Relaxed structures from a DFT study of atomic F adsorbed on Al-terminated Ni2Al3(10-11)

They can include metastable forms and reference structures, such as a clean host or a free molecule. Learned potentials proposed many of the starting structures, and made any amorphous part.

A slab (Al60FNi30), relaxed in rev-vdW-DF2 with the first 50 atoms held:
91
Lattice="11.7163 0 0 -5.5533 10.3166 0 0 0 22.5" pbc="T T F"
Al 5.361 1.13 6
Al 1.908 3.193 6
Al -1.546 5.256 6
Al 6.716 7.32 6
Al 3.262 9.383 6
Al 2.685 0.572 6.107
Al 8.154 1.882 6.054
Al -0.769 2.635 6.107
Al 4.7 3.946 6.054
Al 7.493 4.698 6.107
Al 1.246 6.009 6.054
Al 4.039 6.762 6.107
Al -2.208 8.072 6.054
Al 0.585 8.825 6.107
Al 6.055 10.136 6.054
Ni 9.837 0.777 7.418
Ni 6.383 2.841 7.418
Ni 2.929 4.904 7.418
Ni -0.524 6.967 7.418
Ni -3.978 9.031 7.418
Ni 7.162 0.221 7.528
Ni 3.708 2.284 7.528
Ni 0.254 4.348 7.528
Ni -3.2 6.411 7.528
Ni 5.063 8.474 7.528
Al 2.598 0.427 8.839
Al -0.856 2.49 8.839
Al 7.407 4.553 8.839
Al 3.953 6.617 8.839
Al 0.499 8.68 8.839
Al 5.391 1.179 8.892
Al 8.184 1.932 8.946
Al 1.937 3.243 8.892
Al 4.73 3.995 8.946
Al -1.517 5.306 8.892
Al 1.276 6.059 8.946
Al 6.746 7.369 8.892
Al -2.178 8.122 8.946
Al 3.292 9.433 8.892
Al 6.085 10.185 8.946
Ni 7.074 0.074 10.257
Ni 3.62 2.138 10.257
Ni 0.166 4.201 10.257
Ni -3.287 6.264 10.257
Ni 4.975 8.328 10.257
Ni 0.945 1.582 10.366
Ni 9.207 3.645 10.366
Ni 5.753 5.708 10.366
Ni 2.299 7.771 10.366
Ni -1.155 9.835 10.366
Al 4.644 3.873 11.637
Al 1.192 5.933 11.637
Al -2.249 7.989 11.637
Al 6.017 10.051 11.637
Al 2.62 0.444 11.721
Al 5.409 1.238 11.743
Al 8.102 1.796 11.652
Al -0.84 2.51 11.708
Al 7.417 4.576 11.708
Al 3.958 6.644 11.721
Al 3.335 9.476 11.743
Al 1.957 3.283 11.771
Al -1.496 5.341 11.76
Al 6.772 7.406 11.771
Al 0.53 8.732 11.763
Ni 9.888 0.867 13.25
Ni 0.84 1.384 13.214
Ni 6.438 2.927 13.25
Ni 9.094 3.456 13.212
Ni 5.628 5.523 13.214
Ni -0.487 7.03 13.23
Ni 2.154 7.589 13.245
Ni -1.247 9.62 13.245
Ni 2.981 4.979 13.272
Ni -3.937 9.111 13.271
Al 5.416 1.071 14.417
Al 4.532 3.627 14.402
Al 1.064 5.699 14.4
Al -2.394 7.765 14.399
Al 3.184 9.403 14.417
Al 5.854 9.836 14.402
Al 2.755 0.63 14.468
Al 8.005 1.633 14.452
Al -0.722 2.7 14.458
Al 1.906 3.157 14.478
Al 7.528 4.771 14.458
Al -1.56 5.233 14.46
Al 4.058 6.851 14.468
Al 6.685 7.301 14.478
Al 0.519 8.713 14.694
F 0.371 8.464 16.37

A slab (Al60FNi30), relaxed in rev-vdW-DF2 with the first 50 atoms held:
91
Lattice="11.7163 0 0 -5.5533 10.3166 0 0 0 22.5" pbc="T T F"
Al 5.361 1.13 6
Al 1.908 3.193 6
Al -1.546 5.256 6
Al 6.716 7.32 6
Al 3.262 9.383 6
Al 2.685 0.572 6.107
Al 8.154 1.882 6.054
Al -0.769 2.635 6.107
Al 4.7 3.946 6.054
Al 7.493 4.698 6.107
Al 1.246 6.009 6.054
Al 4.039 6.762 6.107
Al -2.208 8.072 6.054
Al 0.585 8.825 6.107
Al 6.055 10.136 6.054
Ni 9.837 0.777 7.418
Ni 6.383 2.841 7.418
Ni 2.929 4.904 7.418
Ni -0.524 6.967 7.418
Ni -3.978 9.031 7.418
Ni 7.162 0.221 7.528
Ni 3.708 2.284 7.528
Ni 0.254 4.348 7.528
Ni -3.2 6.411 7.528
Ni 5.063 8.474 7.528
Al 2.598 0.427 8.839
Al -0.856 2.49 8.839
Al 7.407 4.553 8.839
Al 3.953 6.617 8.839
Al 0.499 8.68 8.839
Al 5.391 1.179 8.892
Al 8.184 1.932 8.946
Al 1.937 3.243 8.892
Al 4.73 3.995 8.946
Al -1.517 5.306 8.892
Al 1.276 6.059 8.946
Al 6.746 7.369 8.892
Al -2.178 8.122 8.946
Al 3.292 9.433 8.892
Al 6.085 10.185 8.946
Ni 7.074 0.074 10.257
Ni 3.62 2.138 10.257
Ni 0.166 4.201 10.257
Ni -3.287 6.264 10.257
Ni 4.975 8.328 10.257
Ni 0.945 1.582 10.366
Ni 9.207 3.645 10.366
Ni 5.753 5.708 10.366
Ni 2.299 7.771 10.366
Ni -1.155 9.835 10.366
Al 4.65 3.872 11.646
Al -2.253 7.999 11.636
Al 6.021 10.055 11.638
Al 2.612 0.43 11.714
Al 8.095 1.794 11.654
Al -0.827 2.526 11.729
Al 7.407 4.567 11.707
Al -1.506 5.358 11.728
Al 1.186 5.906 11.676
Al 3.967 6.622 11.705
Al 0.513 8.732 11.737
Al 3.338 9.478 11.732
Al 5.401 1.221 11.786
Al 1.972 3.282 11.781
Al 6.772 7.407 11.781
Ni 2.197 7.621 13.112
Ni 9.878 0.854 13.238
Ni 0.834 1.402 13.225
Ni 9.111 3.469 13.173
Ni 5.634 5.502 13.243
Ni -0.472 7.026 13.174
Ni 6.43 2.918 13.292
Ni 2.95 5.025 13.334
Ni -3.916 9.121 13.292
Ni -1.256 9.612 13.294
Al 2.788 0.764 14.425
Al 4.446 3.546 14.382
Al 7.596 4.806 14.434
Al -1.42 5.176 14.399
Al 4.083 6.901 14.425
Al -2.383 7.69 14.373
Al 3.165 9.42 14.401
Al 5.852 9.825 14.395
Al 5.477 1.009 14.488
Al 8.056 1.699 14.469
Al -0.798 2.603 14.529
Al 1.744 3.3 14.479
Al 6.703 7.301 14.49
Al 1.153 5.994 14.623
Al 0.589 8.689 14.624
F 0.887 7.335 15.968

A slab (Al60FNi30), relaxed in rev-vdW-DF2 with the first 50 atoms held:
91
Lattice="11.7163 0 0 -5.5533 10.3166 0 0 0 22.5" pbc="T T F"
Al 5.361 1.13 6
Al 1.908 3.193 6
Al -1.546 5.256 6
Al 6.716 7.32 6
Al 3.262 9.383 6
Al 2.685 0.572 6.107
Al 8.154 1.882 6.054
Al -0.769 2.635 6.107
Al 4.7 3.946 6.054
Al 7.493 4.698 6.107
Al 1.246 6.009 6.054
Al 4.039 6.762 6.107
Al -2.208 8.072 6.054
Al 0.585 8.825 6.107
Al 6.055 10.136 6.054
Ni 9.837 0.777 7.418
Ni 6.383 2.841 7.418
Ni 2.929 4.904 7.418
Ni -0.524 6.967 7.418
Ni -3.978 9.031 7.418
Ni 7.162 0.221 7.528
Ni 3.708 2.284 7.528
Ni 0.254 4.348 7.528
Ni -3.2 6.411 7.528
Ni 5.063 8.474 7.528
Al 2.598 0.427 8.839
Al -0.856 2.49 8.839
Al 7.407 4.553 8.839
Al 3.953 6.617 8.839
Al 0.499 8.68 8.839
Al 5.391 1.179 8.892
Al 8.184 1.932 8.946
Al 1.937 3.243 8.892
Al 4.73 3.995 8.946
Al -1.517 5.306 8.892
Al 1.276 6.059 8.946
Al 6.746 7.369 8.892
Al -2.178 8.122 8.946
Al 3.292 9.433 8.892
Al 6.085 10.185 8.946
Ni 7.074 0.074 10.257
Ni 3.62 2.138 10.257
Ni 0.166 4.201 10.257
Ni -3.287 6.264 10.257
Ni 4.975 8.328 10.257
Ni 0.945 1.582 10.366
Ni 9.207 3.645 10.366
Ni 5.753 5.708 10.366
Ni 2.299 7.771 10.366
Ni -1.155 9.835 10.366
Al 4.649 3.863 11.642
Al 1.194 5.93 11.625
Al -2.262 7.98 11.631
Al 2.609 0.46 11.725
Al 8.094 1.797 11.655
Al -0.839 2.503 11.721
Al 7.42 4.57 11.723
Al 3.97 6.646 11.698
Al 0.516 8.698 11.7
Al 6.01 10.055 11.65
Al 5.404 1.218 11.789
Al 1.955 3.295 11.755
Al -1.495 5.337 11.765
Al 6.767 7.407 11.77
Al 3.319 9.476 11.768
Ni -1.263 9.655 13.144
Ni 9.102 3.45 13.21
Ni 2.975 5.022 13.213
Ni 5.642 5.52 13.202
Ni -0.475 7.028 13.241
Ni 2.182 7.59 13.195
Ni 9.88 0.858 13.284
Ni 0.845 1.376 13.269
Ni 6.413 2.907 13.301
Ni -3.929 9.101 13.28
Al 7.983 1.614 14.443
Al 1.94 3.176 14.445
Al 4.509 3.692 14.407
Al 1.073 5.702 14.39
Al 4.085 6.844 14.444
Al -2.34 7.811 14.407
Al 5.865 9.819 14.422
Al 2.713 0.549 14.515
Al 5.341 1.067 14.544
Al -0.711 2.717 14.48
Al 7.518 4.737 14.482
Al -1.577 5.242 14.469
Al 6.729 7.274 14.469
Al 0.591 8.861 14.451
Al 3.219 9.366 14.473
F 3.889 0.771 15.914
